DFT results

DFT (PBE) run on PtPdHg2 intermetallic (space group C2/m, monoclinic) finished: volumetric mass density = 15.59 g/cm^3, average nearest-neighbor distance = 2.831 Å, lattice parameter a = 8.864 Å, lattice constant b = 3.105 Å, cell parameter along the c axis = 5.544 Å, lattice angle β of the conventional cell = 101.1 deg
DFT (PBE) run on Zn2CdHgS4 (zinc cadmium mercury sulfide) (space group P-42m, tetragonal) finished: volumetric mass density = 5.140 g/cm^3, average nearest-neighbor distance = 2.423 Å, lattice parameter a = 5.656 Å, cell parameter along the c axis = 5.776 Å, average nearest-neighbor distance at the 4-coordinate S site = 2.470 Å
DFT (PBEsol) run on YGa2AlAs4 (yttrium gallium aluminum arsenide) (space group Pm, monoclinic) finished: volumetric mass density = 4.556 g/cm^3, average nearest-neighbor distance = 2.483 Å, lattice parameter a = 6.746 Å, lattice constant b = 4.086 Å, cell parameter along the c axis = 7.339 Å, lattice angle β of the conventional cell = 90.64 deg
DFT (PBEsol) run on NaMnF3 (sodium manganese fluoride) (space group Pm-3m, cubic) finished: volumetric mass density = 3.226 g/cm^3, average nearest-neighbor distance = 2.225 Å, lattice parameter a = 4.110 Å, average nearest-neighbor distance at the 12-coordinate Na site = 2.906 Å [experiment: NaMnF3 (Pnma): density = 3.492 g/cm³ (X-ray density)]
DFT (r2SCAN) run on ReB2-type B2Ru finished: volumetric mass density = 7.642 g/cm^3, average nearest-neighbor distance = 1.962 Å, lattice parameter a = 2.916 Å, cell parameter along the c axis = 7.240 Å, average nearest-neighbor distance at the 8-coordinate Ru site = 2.204 Å [experiment: B2Ru (Pmmn): density = 7.567 g/cm³ (X-ray)]
DFT (r2SCAN) run on LiAg3 intermetallic (space group P63/mmc, hexagonal) finished: volumetric mass density = 8.276 g/cm^3, average nearest-neighbor distance = 2.840 Å, lattice parameter a = 5.719 Å, cell parameter along the c axis = 4.682 Å, average nearest-neighbor distance at the 12-coordinate Ag site = 2.864 Å
DFT (PBEsol) run on Rb2AuGaH6 (rubidium gold gallium hydride) (space group Fm-3m, cubic) finished: volumetric mass density = 5.787 g/cm^3, average nearest-neighbor distance = 2.105 Å, lattice parameter a = 7.986 Å, mean distance between the H site and its first-shell neighbors = 1.901 Å
DFT-LDA run on Ni (space group Fm-3m, cubic), ferromagnetic (001) sheets with alternating magnetization finished: volumetric mass density = 9.767 g/cm^3, average nearest-neighbor distance = 2.416 Å [experiment: Ni (cubic, Fm-3m): density = 8.9 g/cm³ (293 K)]